Calculated properties

Calculations on a surface Ti atom (bonded to 5 N, and to N of the adsorbate; 0.2 Å above the adsorbate-free surface's top heavy atom) beside intact adsorbed NH2 on clean TiN(100) surface (adsorption density 0.86 nm⁻²) with r2SCAN on r2SCAN+rVV10 geometries yield a Bader charge of Ti (ground state) of 1.99 e and a Bader charge of Ti (with the core hole, counting its charge) of 1.61 e.
Calculations on a surface Ti atom (bonded to 6 O; 1.4 Å below the adsorbate-free surface's top heavy atom) beside the adsorbed product of the step O-Ti(OiPr)3* + H2O → O-Ti(OH)(OiPr)2* + iPrOH (earlier: Ti(OiPr)4 binds at O-H and loses OiPr as iPrOH) on hydroxylated anatase TiO2(001), with 4.7 terminal OH per nm² (coverage 0.78 per nm²) with r2SCAN on r2SCAN+rVV10 geometries (remark: the real surface's full reconstruction is left out; the product may have lower forms) yield a Bader charge of Ti (ground state) of 2.29 e and a Bader charge of Ti (with the core hole, counting its charge) of 2.10 e.